DFT results

When Sc4Ni3Si [Pmm2] is calculated with r2SCAN, the magnetic moment per atom is 0.00 Bohr magnetons per atom.
We ran the study of adsorption in HSE06+D4 (starting from r²SCAN's structures) on the (0001) TiNbC surface [P3m1] and found that its adsorption energy of hydrogen from HSE06 with the D4 dispersion correction is -1.56 eV.
When Al7W12MoO48 [P1] is calculated with HSE06, the calculated bandgap energy is 3.02 eV.
We ran HSE06, as a correction to r²SCAN+rVV10 on the (21-34) Y3CoO6 surface [R-3] (against: CdTe) (remark: about 0.6 eV more on a face of like energy) and found that its ionization energy (HSE06) is 5.97 eV and its EA (HSE06) is 1.44 eV.
When the (0001) Mg4V2O9 surface [P-3c1] (on: anion) is calculated with r²SCAN+U, the adsorption energy of atomic hydrogen on a surface anion is -0.81 eV.
We ran r2SCAN on Ca3SiO4Cl2 [P21/c] and found that its G is 30 GPa and its Young's modulus is 74 GPa.
We ran r²SCAN+U on strontium cobalt tungstate (Sr2CoWO6) [C2/m] and found that its density is 6.83 g/cc and its energy above the lowest-energy combination of other phases is -37 meV atom⁻¹.
When the (10-10) Ti2InN MAX phase surface (slab: large) is calculated with BEEF-vdW, on RPBE's structures, the BEEF-vdW-computed energy of adsorption for OH is -1.46 eV.